First-principles data

1. Mo8CuAg in P-1: HSE06 formation energy 0.39 eV per atom
2. Sn4C5 in I4/m: PBEsol formation energy 1.69 eV per atom
3. YPt2Al3 in P6/mmm: PBEsol elastic constant C33 315.5 GPa, elastic constant C44 77.09 GPa, Drude plasma energy (mean over directions) 5.182 eV, Drude plasma energy (in the basal plane) 4.878 eV, Drude plasma energy (along c) 5.742 eV, resistivity times mean free path, ρλ (mean over directions) 13.27 10⁻¹⁶ Ω m²
4. ordered Si0.5Ge0.25Sn0.25 in P3m1, 0.5 GPa: PBEsol volume 23.7 Å³ per atom
5. Ge3C in P-3m1: HSE12s elastic Debye temperature 447.4 K
6. HfAgCuIn in F-43m: LDA (remark: without LO-TO splitting) highest zone-center phonon 159 cm⁻¹
7. AgCu5 in P4/mmm: HISS lowest optical phonon at the zone centre (negative if imaginary) 74.00 cm⁻¹
8. K2SiCl6 in Fm-3m: HSE06 density 2.260 g/cm³, mean distance to the nearest neighbour 2.491 Å, lattice constant a 9.787 Å, mean distance from the K site to its 12 nearest neighbours 3.468 Å
9. Nb2SiC in P6_3/mmc: r2SCAN volume 13.9 Å³ per atom
10. ordered Cs2AuP0.5As0.5 in Amm2: PBEsol lowest optical phonon at the zone centre (negative if imaginary) 32.74 cm⁻¹
11. LiTaSe2 in P-6m2: SCAN electron effective mass 0.56 electron masses
12. GeTiO4 in Cc, under biaxial strain of -2% in the (100) plane: HSE06 computed band gap 6.21 eV
13. ordered Mg0.75Hg0.25Te in P-43m, 4 GPa: PBEsol computed band gap 1.32 eV
14. Cs2AuCl in R-3m: WC computed band gap 2.95 eV
15. Li3Sb (lithium antimonide) in Fm-3m, +2.4% shear, axes [110] and [001]: AM05 lowest optical phonon at the zone centre (negative if imaginary) 176.7 cm⁻¹
16. Zr2Al in I4/mcm, +4.5% uniaxial strain along [100], other dimensions held: PBEsol lowest optical phonon at the zone centre (negative if imaginary) 69.98 cm⁻¹